Si(100)-(2×1), with one Cl on each dimer atom, etch step (*Ge)2SiCl2 → the surface without it + SiCl2(g) (SiCl2 leaving; once the site has reacted with 1 Cl2; Ge in place of three of the site's Si neighbours), 1.18 nm² cell
functional: transition-state theory on r2SCAN+rVV10
remark: this method missed its lab check on barriers; includes the strain of a crowded layer; the products lie above the transition state; the saddle may be that of another motion
log10 of the barrier-crossing rate constant in s⁻¹ at 25 °C: -4.0
log10 of the barrier-crossing rate constant in s⁻¹ at 250 °C: 3.9
log10 of the barrier-crossing rate constant in s⁻¹ at 600 °C: 8.2

otherwise clean Si(001)-2×1, with its top layer of Ge, reaction AsH* → As* + H* (decomposition of an adsorbed fragment; the group's H moves to a surface Ge atom that is two bonds from its site) bridging the two atoms of one dimer (Ge and Ge), 2.36 nm² cell
functional: transition-state theory on rev-vdW-DF2//r2SCAN+rVV10
remark: r2SCAN+rVV10 missed its lab check on barriers
base-10 logarithm of the rate constant in s⁻¹ for crossing the activation barrier at 400 °C: 5.2
base-10 logarithm of the rate constant in s⁻¹ for crossing the activation barrier at 600 °C: 6.9
base-10 logarithm of the rate constant in s⁻¹ for crossing the activation barrier at 800 °C: 8.1
base-10 logarithm of the rate constant in s⁻¹ for crossing the activation barrier at 1000 °C: 8.8